DFT results

We ran r2SCAN+rVV10 on intermetallic Fr4Sr3CaBi4 in Pm and found that its shear modulus of elasticity is 11 GPa and its Young's modulus of elasticity is 28 GPa.